Calculations on a surface Ru atom (bonded to O and 9 Ru, and to O of the adsorbate; 1.1 Å below the adsorbate-free surface's top heavy atom; one of 2 alike) beside intact adsorbed HCHO on Ru(0001)-(2×2) with 0.25 ML of O in hcp sites (coverage 0.99 per nm²) with r²SCAN on r²SCAN+rVV10 geometries yield an atoms-in-molecules (AIM) charge on Ru in the ground state of 0.41 e and a Bader atomic charge q(Ru) in the core-hole final state, hole charge counted of 0.09 e.